Task: estimate the DFT-r2SCAN result for NbAs2 (space group C2/m) (biaxial ε∥ = -1%, (100) plane).
Answer: longest distance from As to its first shell of neighbours 3.072 Å and strain normal to the (100) plane 0.560 %

Task: estimate the DFT-HSE06 result for InGaB4As6 (space group Cm) (-3% uniaxial strain along [001]).
Answer: longest distance from As to its first shell of neighbours 2.160 Å and mean transverse strain 0.647 %

Task: estimate the r2SCAN+D3(BJ) result for Sb2As2Te3 (space group Pm) (at 3 GPa).
Answer: longest distance from As to its first shell of neighbours 3.115 Å and change in volume -6.541 %

Task: estimate the DFT-r2SCAN result for LaY5As6 (space group C2/m) (biaxial ε∥ = +2%, (010) plane).
Answer: longest distance from As to its first shell of neighbours 3.063 Å and strain normal to the (010) plane -1.158 %

Task: estimate the DFT-HSE06 result for B6As5Sb (space group Cm) (biaxial ε∥ = -1%, (001) plane).
Answer: longest distance from As to its first shell of neighbours 2.101 Å and strain normal to the (001) plane 0.458 %

Task: estimate the DFT-HSE06 result for In5AlAs2P4 (space group P1) (biaxial ε∥ = +0.5%, (010) plane).
Answer: longest distance from As to its first shell of neighbours 2.653 Å and strain normal to the (010) plane -0.414 %

Q: What does DFT-r2SCAN give for In3Al2Sb2As3 (space group Imm2) (biaxial ε∥ = +1%, (010) plane)?
A: The longest distance from As to its first shell of neighbours is 2.664 Å and the strain normal to the (010) plane is -0.623 %.

Task: estimate the DFT-HSE06 result for Cs4Au2AsP (space group Amm2).
Answer: longest distance from As to its first shell of neighbours 2.512 Å